Simulation summary

When La2ZnAg7 (Amm2) is calculated with r2SCAN (remark: doubtful: the cell and its end members may not have kept one structure), the energy of mixing from LaZn4 and LaAg4 in the Cmcm structure is -0.656 meV/atom.